## freestanding (100)-oriented tetragonal HfO2 (P42/nmc) thin film with a thickness of 8 cation layers, indices based on a 3.6 × 3.6 × 5.2 Å unit cell, Cl substituted for 1 O per 37 Å² on each face, 2 Cl per O removed
LDA on r2SCAN+rVV10 geometries results
remark: not checked against measurements; it may have no barrier to the lower form; rough, as the bare film leaves this phase; only metastable
energy change from the bare film (per O replaced by 2 Cl, taking up HCl and giving off H2O, negative if favorable): -1.930 eV

## slab model of the orthorhombic Pca21 Hf0.5Zr0.5O2 (011) surface (free-standing, 8 cation layers), polar axis c, Hf and Zr in alternate planes, with 1 × (O replaced by N on the positive face and O replaced by F on the negative face) per 37 Å² cell
one-shot HSE06 on r2SCAN+rVV10 orbitals and geometries results
remark: not checked against measurements; rough, as the bare film leaves this phase
energy change from the bare film (per pair of charges put on the faces, taking up HF and NH3 and giving off H2O, negative if favorable): 1.838 eV

## freestanding (100)-oriented tetragonal ZrO2 (P42/nmc) thin film with a thickness of 8 cation layers, indices based on a 3.6 × 3.6 × 5.2 Å unit cell, Cl substituted for 1 O per 37 Å² on each face, 2 Cl per O removed
one-shot HSE06 on r2SCAN+rVV10 orbitals and geometries results
remark: not checked against measurements; rough, as the bare film leaves this phase
energy change from the bare film (per O replaced by 2 Cl, taking up HCl and giving off H2O, negative if favorable): -1.708 eV